compound, symmetry, method, result
NaCa2N, P-3m1, DFT-r2SCAN, volume 27.0 Å³/atom
BaGa, "Pm-3m, #221", DFT-r2SCAN, density 4.95 g/cm³; energy above competing phases 125 meV/atom; cohesive energy 2.80 eV/atom; states at Fermi level 0.04 per eV per atom
Lu2Rh3Ge, "R-3m, #166", DFT-PBEsol, coherence length without defects 317 nm; product of λ and the phonons' mean square energy 122 meV²; spread of the superconducting gap over the Fermi surface 57 %; London penetration depth without defects 55 nm; logarithmic mean energy of the phonons that couple 12.5 meV
K2ThSb2, "P-3m1, #164", r2SCAN+rVV10, static dielectric constant 19.0
MgAl, "Pm-3m, #221", DFT-r2SCAN, density 2.26 g/cm³; cohesive energy 2.58 eV/atom; states at Fermi level 0.336 per eV per atom
HfSeI, "P42/mmc, #131", r2SCAN+rVV10, share of sunlight that a flat surface absorbs 65 %; plasmonic quality −ε1/ε2 at 633 nm 0.00; reflectance at 633 nm 26 %
Zn3Ga2Se6, "R3, #146", DFT-r2SCAN, volume 23.9 Å³/atom
LiP3S2, "P21/m, #11", DFT-r2SCAN, density 2.15 g/cm³; energy above competing phases 255 meV/atom; cohesive energy 3.23 eV/atom